First-principles data

## silanol-terminated SiO2 (α-cristobalite, (101) face) with 4.9 single ≡Si–OH sites per nm², surface O atom (bonded to Si, and to Zr of the adsorbate; 0.2 Å below the adsorbate-free surface's top heavy atom) beside the adsorbed product of the step O-H* + ZrCp(NMe2)3 → O-Zr(C5H5)(NMe2)2* + HNMe2, adsorbate coverage of 0.61 per nm²
r2SCAN ΔSCF on r2SCAN+rVV10 geometries results
remark: its lab check passed, but had no case like this; the product may have lower forms
oxygen 1s ionisation energy referred to the adsorbate-free surface's vacuum level after calibration against a single measured line: 536.39 eV
ΔBE(O 1s) vs. the substrate peak: -1.58 eV
ΔBE_initial(O 1s) vs. substrate peak: -0.77 eV
final-state relaxation term in BE(O 1s) − BE(substrate O 1s): -0.81 eV

## aminated monoclinic HfO2(001) (bridging NH2: 3.8 nm⁻², bridging OH: 3.8 nm⁻²), surface O atom (bonded to 2 Hf; accepting an H bond from O; 0.4 Å below the surface's top heavy atom; one of 4 alike)
HSE06 ΔSCF on r2SCAN+rVV10 geometries results
remark: its lab check passed, but had no case like this; the surface is metastable, as it has a lower form
O 1s ionization potential (IP, relative to vacuum, aligned to one experimental line): 534.04 eV
ΔBE(O 1s) vs. the substrate peak: -0.65 eV

## am-Al2O3 with a surface OH concentration of 7.2 per nm², surface O atom (bonded to Al, and to Si of the adsorbate; accepting an H bond from O; 0.4 Å below the adsorbate-free surface's top heavy atom) beside reacted SiMeCl3 (split into CH3Cl2Si (on O) and Cl (with no bond to the surface)), adsorbate coverage of 0.90 per nm²
PBEsol ΔSCF on r2SCAN+rVV10 geometries results
remark: its lab check passed, but had no case like this; one small patch, and a learned potential made the glass; the surface is metastable, as it has a lower form; other products may be lower
oxygen 1s ionisation energy referred to the adsorbate-free surface's vacuum level after calibration against a single measured line: 536.69 eV
ΔBE(O 1s) vs. the substrate peak: 0.65 eV